dissociation of adsorbed N₂H₄ into adsorbed NH₂NH and H on CH₃-precovered Ru(0001) (5.9 CH₃ per nm²), 1.02 nm² cell by rev-vdW-DF2 (remark: this method missed its lab check on clean surfaces' barriers) → activation barrier from the adsorbed reactant 0.79 eV, reverse activation barrier from the separately adsorbed products 1.37 eV, energy of the transition state less that on the clean surface, both relative to the gas 0.40 eV